DFT results

optB88-vdW//rev-vdW-DF2 gives the Langmuir–Hinshelwood step Al(CH3)3* + RhCl(PF3)2* → Al(CH3)3Cl* + Rh(PF3)2* on Rh(211) (remark: this method puts whole depositions too far uphill; a bond is so stretched that an adsorbate may be little more than its pieces; a pose with a barely broken bond is lower) a reaction energy (each species adsorbed separately) of 0.51 eV.
optB88-vdW//rev-vdW-DF2 gives *MoO2F → *MoOF + *O over Mo(321) (remark: this method puts whole depositions too far uphill) a reaction energy (each species adsorbed separately) of -0.37 eV.
r2SCAN+rVV10 gives the reaction [C4H12NSi]* + Zr(NMe2)4 → NMe2* + [C4H12NSi]Zr(NMe2)3* (Zr(NMe2)4 = tetrakis(dimethylamido)zirconium) at a full inhibitor layer of bis(dimethylamino)dimethylsilane (bound by SiMe2(NMe2)2 → SiC4H12N* + C2H6N*; 1.1 per nm²) on clean TiN(100) surface (lateral cell area: 1.78 nm²) (remark: not checked against measurements; other bonds change too) a reaction energy (from the separated reactants to the adsorbed products) of 0.74 eV.
RPBE//rev-vdW-DF2 gives the conversion of Ru(CH3C(CH2)CH3)Cl3* to RuCl3* plus CH3C(CH2)CH3* on the RuAl(100) slab terminated by aluminum (remark: this method puts whole depositions too far uphill; a bond is so stretched that an adsorbate may be little more than its pieces) a reaction energy (each species adsorbed separately) of 0.48 eV.